DFT results

PET-OMAD-S (machine-learned potential) gives AlBIn2Sb4 (Amm2, No. 38) a mean atomic volume of 28.4 Å³/atom.
rev-vdW-DF2 gives ordered Ge0.5Si0.5C (P-6m2, No. 187) (+1% strain along [11-20], no Poisson relaxation) a total energy per atom referenced to zero strain of 2.092 meV per atom and a longitudinal stress in uniaxial tension (+) or compression (−) of 4.577 GPa.
r²SCAN gives AuLa2LiO2Se2 (P-4m2, No. 115) (+2.4% biaxial strain parallel to (001)) a cell parameter a of 4.223 Å, a lattice parameter c of 8.860 Å, a density of 7.059 g cm⁻³, an average nearest-neighbor distance ⟨d_NN⟩ of 2.538 Å, a shortest bond length from Li to its first coordination sphere of 2.667 Å and a distance from lithium to the furthest atom in its first coordination sphere of 2.986 Å.
HSE06 predicts that L12 TiIr3 (Pm-3m) (at 10 GPa) has an electronic density of states near the Fermi level (within about 0.2 eV) of 0.469 states/eV per atom and a Fermi-surface average of v_F of 5.951 10⁵ m/s.
SevenNet-l3i5+D3(BJ) (machine-learned potential) predicts that S2Se4Sn3 (P3m1, No. 156) (+0.5% axial strain in the [0001] direction) has a lowest q = 0 optical phonon frequency ν_opt (minus sign if imaginary) of 19.19 cm-1.
PET-OMAD-S (machine-learned potential) gives Cd2S2SeZn (Imm2, No. 44) a mean atomic volume of 23.8 Å³/atom.
optB88-vdW predicts that ISSc (R-3m, No. 166) has a lowest q = 0 optical phonon frequency ν_opt (minus sign if imaginary) of 52.97 cm-1.
WC gives Ta3W2Zr (P4/mmm, No. 123) an electronic density of states near the Fermi level (within about 0.2 eV) of 0.979 states/eV per atom.
PBEsol predicts that Ag4SiGeO6 (Cm) (remark: without LO-TO splitting) has a highest Γ-point phonon frequency of 924 cm-1.
r²SCAN predicts that HgZn4SSe4 (R3m) (+0.5% biaxial strain in the (10-10) plane) has a lowest q = 0 optical phonon frequency ν_opt (minus sign if imaginary) of 22.24 cm-1.
PBEsol predicts that Tl5Br3I2 (C2/m) has an ε_∞ (isotropic average) of 5.727 and a directionally averaged long-wavelength refractive index of 2.393.
B3LYP gives B3GaN4 (P-43m, No. 215) a K_0 of 311 GPa.